Simulation summary

With the study of doping limits (r²SCAN+rVV10, against HSE06's band edges), we obtain for CdHg4S5 (P3m1) a depth of the n-type pinning level below the bottom of the conduction band of -0.77 eV and an EF − EV at the p-type doping limit of 0.09 eV.

With r²SCAN+rVV10, we obtain for As2GaLiZn (P-4m2) a calculated minimum vertical gap between the valence and conduction bands of 0.77 eV.

With r²SCAN, we obtain for HfMnN5Sc2U (Cm) a modulus of rigidity (G) of 116 GPa and a Young modulus of 291 GPa.

With the study of adsorption in HSE06+D4 (starting from r²SCAN's structures), we obtain for a magnesium sesquicarbide(2 0 -1) slab (C2/m) an E_ads(O) from HSE06+D4 of 0.17 eV, an E_ads(S) from HSE06+D4 of -0.90 eV and a HSE06-D4 adsorption energy of O relative to that of S of 1.07 eV.

Calculations on Co5Na2O10 (P1) with r²SCAN+U+rVV10 yield a net spin moment of 0.00 μ_B/atom.

Calculations on CsSc3Te4 (P-3m1) with r²SCAN+rVV10 yield a mean specific surface energy of the Wulff polyhedron of 0.53 J m-2, a Wulff area fraction of the main facet family of 35 %, an equilibrium crystal shape (ECS) flatness of 1.19, an equilibrium crystal shape (ECS) elongation of 1, a sphericity of the Wulff shape of 0.89 and a nanoparticle formation energy (size 5 nm) of -1.282 eV atom⁻¹.

Calculations on F12InRb3Zn4 (Im-3m) with r²SCAN+rVV10 yield a compression modulus of 88 GPa.

Calculations on Ag4Ga3O8Zn (R-3m) with r²SCAN yield an enthalpy of formation of -1.27 eV atom⁻¹.